Simulation summary

Task: estimate the r2SCAN+SOC result for A15 Mo3Ga (r2SCAN-relaxed structure).
Answer: Sharvin conductance per unit area through the (001) plane 0.604 ×10¹⁵ S/m², Sharvin conductance per unit area through the (110) plane 0.538 ×10¹⁵ S/m² and Sharvin conductance per unit area through the (111) plane 0.541 ×10¹⁵ S/m²

Task: estimate the r2SCAN+SOC result for Os2Al3 (I4/mmm) (remark: not checked against measurements).
Answer: Sharvin conductance per unit area through the (001) plane 0.211 ×10¹⁵ S/m², Sharvin conductance per unit area through the (100) plane 0.547 ×10¹⁵ S/m², Sharvin conductance per unit area through the (110) plane 0.542 ×10¹⁵ S/m², Sharvin conductance per unit area through the (101) plane 0.536 ×10¹⁵ S/m², Sharvin conductance per unit area through the (111) plane 0.538 ×10¹⁵ S/m² and direction-averaged specific Sharvin conductance 0.460 ×10¹⁵ S/m²

Q: What does LAK give for ZrSi2-type LuGe2 (remark: not checked against measurements)?
A: The Sharvin conductance per unit area through the (111) plane is 0.630 ×10¹⁵ S/m² and the direction-averaged specific Sharvin conductance is 0.577 ×10¹⁵ S/m².

Q: What does RPBE give for Mg2Rh (I4/mmm) (remark: not checked against measurements)?
A: The Sharvin conductance per unit area through the (001) plane is 0.617 ×10¹⁵ S/m², the Sharvin conductance per unit area through the (100) plane is 0.550 ×10¹⁵ S/m², the Sharvin conductance per unit area through the (110) plane is 0.486 ×10¹⁵ S/m², the Sharvin conductance per unit area through the (101) plane is 0.540 ×10¹⁵ S/m², the Sharvin conductance per unit area through the (111) plane is 0.505 ×10¹⁵ S/m² and the direction-averaged specific Sharvin conductance is 0.555 ×10¹⁵ S/m².

Q: What does DFT-HSE06 give for Ni2Ga (P63/mmc) (r2SCAN-relaxed structure) (remark: the lattice has imaginary phonons at 295 K in one or more functionals)?
A: The Sharvin conductance per unit area through the (0001) plane is 0.444 ×10¹⁵ S/m², the Sharvin conductance per unit area through the (10-10) plane is 0.743 ×10¹⁵ S/m², the Sharvin conductance per unit area through the (11-20) plane is 0.717 ×10¹⁵ S/m² and the Sharvin conductance per unit area through the (10-11) plane is 0.642 ×10¹⁵ S/m².

Q: What does LAK give for LuPdAl (P-62m) (r2SCAN-relaxed structure)?
A: The Sharvin conductance per unit area through the (0001) plane is 0.750 ×10¹⁵ S/m², the Sharvin conductance per unit area through the (10-10) plane is 0.452 ×10¹⁵ S/m², the Sharvin conductance per unit area through the (11-20) plane is 0.458 ×10¹⁵ S/m² and the Sharvin conductance per unit area through the (10-11) plane is 0.750 ×10¹⁵ S/m².

Q: What does DFT-PBEsol give for Nb3S4 (P63/m) (r2SCAN-relaxed structure)?
A: The Sharvin conductance per unit area through the (0001) plane is 0.330 ×10¹⁵ S/m², the Sharvin conductance per unit area through the (10-10) plane is 0.120 ×10¹⁵ S/m², the Sharvin conductance per unit area through the (11-20) plane is 0.120 ×10¹⁵ S/m² and the Sharvin conductance per unit area through the (10-11) plane is 0.308 ×10¹⁵ S/m².

Task: estimate the DFT-r2SCAN result for CaAg2Ge2 (I4/mmm) (remark: not checked against measurements).
Answer: Sharvin conductance per unit area through the (001) plane 0.558 ×10¹⁵ S/m², Sharvin conductance per unit area through the (100) plane 0.422 ×10¹⁵ S/m², Sharvin conductance per unit area through the (110) plane 0.441 ×10¹⁵ S/m², Sharvin conductance per unit area through the (101) plane 0.450 ×10¹⁵ S/m², Sharvin conductance per unit area through the (111) plane 0.445 ×10¹⁵ S/m² and direction-averaged specific Sharvin conductance 0.479 ×10¹⁵ S/m²

Q: What does DFT-HSE06 give for Sc3NiC4 (Immm) (r2SCAN-relaxed structure, a < b < c)?
A: The Sharvin conductance per unit area through the (001) plane is 0.0923 ×10¹⁵ S/m², the Sharvin conductance per unit area through the (100) plane is 0.322 ×10¹⁵ S/m², the Sharvin conductance per unit area through the (010) plane is 0.221 ×10¹⁵ S/m², the Sharvin conductance per unit area through the (110) plane is 0.284 ×10¹⁵ S/m², the Sharvin conductance per unit area through the (101) plane is 0.312 ×10¹⁵ S/m² and the Sharvin conductance per unit area through the (011) plane is 0.210 ×10¹⁵ S/m².

Q: What does LAK give for PtAg3 (Pm-3m) (remark: not checked against measurements)?
A: The Sharvin conductance per unit area through the (001) plane is 0.692 ×10¹⁵ S/m², the Sharvin conductance per unit area through the (110) plane is 0.725 ×10¹⁵ S/m², the Sharvin conductance per unit area through the (111) plane is 0.709 ×10¹⁵ S/m² and the direction-averaged specific Sharvin conductance is 0.703 ×10¹⁵ S/m².

Task: estimate the DFT-PBEsol result for YZnGe (P63/mmc) (r2SCAN-relaxed structure).
Answer: Sharvin conductance per unit area through the (0001) plane 0.150 ×10¹⁵ S/m², Sharvin conductance per unit area through the (10-10) plane 0.237 ×10¹⁵ S/m², Sharvin conductance per unit area through the (11-20) plane 0.236 ×10¹⁵ S/m² and Sharvin conductance per unit area through the (10-11) plane 0.236 ×10¹⁵ S/m²

Task: estimate the LAK result for molybdenum diphosphide (Cmc21) (geometry optimized at the r²SCAN level, axis convention a < c < b).
Answer: Sharvin conductance per unit area through the (111) plane 0.157 ×10¹⁵ S/m²